{"formula": "cesium potassium oxide CsKO", "sg": "F-43m", "case": "(111) in-plane biaxial strain of -0.8%", "xc": "MACE-MPA-0 (machine-learned potential)", "elastic strain energy [meV/atom]": -2.823, "mean in-plane normal stress in the tension-positive convention [GPa]": 1.464}